Computed values

a Si vacancy near the interface of SiO2 on Si0.5Ge0.5(001) strained to Si, 7.9 Å into the Si0.5Ge0.5 from interface 1, at a site bonded to 2 Ge + 2 Si by HISS (remark: one site in one model; shallow levels aren't counted) => stable charge state q at E_F = E_V (Si0.5Ge0.5) 0.00 e, favored charge state under n-type-limit conditions, E_F = E_C of Si0.5Ge0.5 -2 e